Simulation summary

crystal & symmetry & functional & remark & result \\
\hline
Gd2FeI2 & R-3m & r2SCAN+rVV10 & the magnetic order is undecided & net magnetic moment μ 0.00 Bohr magnetons per atom \\
ReCl₄ & I4/mmm & r2SCAN+rVV10 & - & largest atomic magnetic moment 1.52 μB; saturation magnetic polarisation Js 0.00 T; absolute spin polarisation at the Fermi level 0.0 %; energy of the lowest non-ferromagnetic order relative to the ferromagnetic state -37.5 meV per magnetic atom \\
Mn2BeB2 & Cmcm & r²SCAN & - & largest atomic magnetic moment 2.62 μB; saturation magnetic polarisation Js 0.00 T; absolute spin polarisation at the Fermi level 0.0 %; energy of the lowest non-ferromagnetic order relative to the ferromagnetic state -42 meV per magnetic atom \\
BC₂N & Pm & r2SCAN+rVV10 & - & mass density 2.31 g cm⁻³; decomposition energy (negative if stable) 246 meV/atom; energy of cohesion 7.09 eV/atom \\
YAcPdSe₂S & Cmcm & r2SCAN with spin-orbit coupling & - & spin splitting at the top of the valence band with the r2SCAN meta-GGA 0.000 meV; Rashba spin-orbit coupling strength at the top of the valence band in r2SCAN 0.00 eV Å; CB-edge spin splitting Δc from r2SCAN 0.000 meV; αR (CBM, r2SCAN) 0.00 eV Å; valley splitting Δv of the valence band edge at the r²SCAN level 0.000 meV \\
FeCo₃AlSi & P3m1 & r²SCAN & - & net magnetic moment μ 1.00 Bohr magnetons per atom \\
TiVCo₂ & P3m1 & GGA-PBEsol & - & largest atomic magnetic moment 0.78 μB; saturation magnetic polarisation Js 0.00 T; absolute spin polarisation at the Fermi level 0.0 %; energy of the lowest non-ferromagnetic order relative to the ferromagnetic state -8 meV per magnetic atom \\
tavorite LiFe(PO₄)F & - & r²SCAN & - & largest atomic magnetic moment 3.98 μB; saturation magnetic polarisation Js 0.00 T; energy of the lowest non-ferromagnetic order relative to the ferromagnetic state -53 meV per magnetic atom \\